First-principles data

the reaction MoO2Cl2* → MoOCl2* + O* on Mo(110) precovered with 14.3 Zn per nm², 1.12 nm² cell; optB88-vdW//rev-vdW-DF2 (remark: the same calculation in rev-vdW-DF2 missed its lab check on clean surfaces' barriers); E_a from the adsorbed reactant 1.29 eV; E_a,app (from the gas-phase reactant) -0.10 eV; ΔΔE_TS (covered − clean, each vs. gas phase) 4.61 eV
the reaction BOC(CH3)(CHC(CH3)(O))* → acac* + B* on Ru(10-15), acac: acetylacetonate; optB88-vdW//rev-vdW-DF2 (remark: the same calculation in rev-vdW-DF2 missed its lab check); E_a from the adsorbed reactant 0.88 eV
loss of one H atom from adsorbed AlH(CH3)2Cl to the Al/Co-terminated CoAl(110) surface, leaving Al(CH3)2Cl* and H*; optB88-vdW//rev-vdW-DF2 (remark: the same calculation in rev-vdW-DF2 missed its lab check; the barrier may be too low, as DFT didn't follow the whole path); E_a from the adsorbed reactant 0.33 eV
loss of one I atom from adsorbed CH3I to the Al/Ir-terminated IrAl(110) surface, leaving CH3* and I*; rev-vdW-DF2 (remark: this method missed its lab check); E_a from the adsorbed reactant 0.84 eV; E_a,app (from the gas-phase reactant) -0.08 eV
reaction Ir(acac)(CO)2* → Ir(CH3C(O)CC(CH3)O)(CO)2* + H* on Ir(111), acac: acetylacetonate; optB88-vdW//rev-vdW-DF2 (remark: the same calculation in rev-vdW-DF2 missed its lab check); E_a from the adsorbed reactant 1.22 eV; E_a,app (from the gas-phase reactant) -1.78 eV
reaction Ta((CH3)3CN)(NH2)* → Ta((CH3)3CNH)(NH)* on N-terminated ε-TaN(10-11); r2SCAN+rVV10//rev-vdW-DF2 (remark: the same calculation in rev-vdW-DF2 missed its lab check); E_a from the adsorbed reactant 2.02 eV
SiCl2* → SiCl* + Cl* on the Si-terminated tetragonal MoSi2(112) surface; optB88-vdW//rev-vdW-DF2 (remark: the same calculation in rev-vdW-DF2 missed its lab check); E_a from the adsorbed reactant 0.32 eV; E_a,app (from the gas-phase reactant) -1.79 eV
dissociation of cyclo[CH(SiCl)CHCHCHCH]* into cyclo[CH(Si)CHCHCHCH]* and Cl* on Si-terminated C54-TiSi2(111); rev-vdW-DF2 (remark: this method missed its lab check); E_a from the adsorbed reactant 0.61 eV
CH2OH* → HCHO* + H* on the Si-terminated tetragonal WSi2(112) surface; optB88-vdW//rev-vdW-DF2 (remark: the same calculation in rev-vdW-DF2 missed its lab check); E_a from the adsorbed reactant 0.79 eV
splitting of surface-bound C6H6 into surface-bound cyclo[CCHCHCHCHCH] and one H adatom on the (111) face of copper; RPBE//rev-vdW-DF2 (remark: the reactant is unbound in this method, so this means little); E_a from the adsorbed reactant 1.40 eV
CH3CH2OH* → CH2CH2OH* + H* on Rh(111) precovered with 9.9 CO/nm², slab area 1.01 × 10⁻¹⁴ cm² per cell; r2SCAN+rVV10//rev-vdW-DF2 (remark: the same calculation in rev-vdW-DF2 missed its lab check on clean surfaces' barriers; the slab's lower magnetic state isn't used); E_a from the adsorbed reactant 0.87 eV; reverse activation barrier from the separately adsorbed products 0.51 eV; ΔΔE_TS (covered − clean, each vs. gas phase) 0.20 eV
surface reaction Mo(NH3)F(ads) → Mo(NH3)(ads) + F(ads) on the Mo/N-terminated (001) plane of β-Mo2N; optB88-vdW//rev-vdW-DF2 (remark: the same calculation in rev-vdW-DF2 missed its lab check); E_a from the adsorbed reactant 0.48 eV
BCl2* dissociation to BCl* + Cl* at the (111) surface of nickel; rev-vdW-DF2 (remark: this method missed its lab check); E_a from the adsorbed reactant 0.09 eV
the reaction Ti(N(CH3)2)Cl2* → Ti(N(CH3)2)Cl* + Cl* on Al-terminated Al3Ti(110); RPBE//rev-vdW-DF2; E_a from the adsorbed reactant 0.43 eV
the reaction cyclo[C(CH2CH3)(SiI)CHCHCHCH]* → (EtCp)* + SiI* on Si-terminated NiSi2(111); RPBE//rev-vdW-DF2; E_a from the adsorbed reactant 0.50 eV
splitting of Ta(CH3)2* into Ta(CH3)* and CH3* on the Al3Ta(110) surface with aluminum as the outermost layer; optB88-vdW//rev-vdW-DF2 (remark: the same calculation in rev-vdW-DF2 missed its lab check; the saddle has no imaginary mode on a rigid slab); E_a from the adsorbed reactant 0.81 eV
CH3CH(CH3)NC(CH3)O* dissociation to CH3CH(CH2)NC(CH3)O* + H* at the (0001) surface of cobalt; optB88-vdW//rev-vdW-DF2 (remark: the same calculation in rev-vdW-DF2 missed its lab check); E_a from the adsorbed reactant 0.86 eV
reaction Ni(EtCp)* → Ni(cyclo[C(CHCH3)CHCHCHCH])* + H* on Ni-terminated δ-Ni2Si(100) (axes b < a < c); optB88-vdW//rev-vdW-DF2 (remark: the same calculation in rev-vdW-DF2 missed its lab check; the barrier may be too low, as DFT didn't follow the whole path); E_a from the adsorbed reactant 0.27 eV
the reaction cyclo[CCHCHCHCH]* → cyclo[CCCHCHCH]* + H* on Co/Si-terminated CoSi(100); rev-vdW-DF2 (remark: this method missed its lab check); E_a from the adsorbed reactant 0.73 eV
the reaction CH3CCHN(CH3)CH3* → CH3CCN(CH3)CH3* + H* on Al/Ni-terminated NiAl(110); r2SCAN+rVV10//rev-vdW-DF2 (remark: the same calculation in rev-vdW-DF2 missed its lab check); E_a from the adsorbed reactant 0.66 eV
loss of one H atom from adsorbed SiHF3 to the Ni/Si-terminated NiSi(111) surface, leaving SiF3* and H*; rev-vdW-DF2 (remark: this method missed its lab check); E_a from the adsorbed reactant 0.37 eV; E_a,app (from the gas-phase reactant) 0.13 eV
TiNCl2* → TiCl2* + N* on TiN(100) (N/Ti-terminated); r2SCAN+rVV10//rev-vdW-DF2 (remark: the same calculation in rev-vdW-DF2 missed its lab check); E_a from the adsorbed reactant 2.98 eV
reaction CH3CH2CH2CH3* → CH3CH2CH2CH2* + H* on Si-terminated ZrSi2(021) (axes c < a < b); RPBE//rev-vdW-DF2 (remark: the barrier may be too low, as DFT didn't follow the whole path; the reactant is unbound in this method, so this means little); E_a from the adsorbed reactant 1.63 eV
reaction H2* → 2 H* on Al/Sc-terminated Al3Sc(111) precovered with 10.3 H per nm², slab area 1.16 × 10⁻¹⁴ cm² per cell; RPBE//rev-vdW-DF2; E_a from the adsorbed reactant 0.85 eV; reverse activation barrier from the separately adsorbed products 0.77 eV; E_a,app (from the gas-phase reactant) 0.91 eV; ΔΔE_TS (covered − clean, each vs. gas phase) 0.48 eV